Computed values

In3Al2P5 (C2/m), (100) surface, 16.2 Å film; GGA-PBEsol; surface formation energy: 0.9 J/m²
monoclinic La3Rh2Pt7 (C2/m); HISS; density of electronic states g(E) within roughly 0.4 eV on either side of the Fermi level: 0.470 states/eV per atom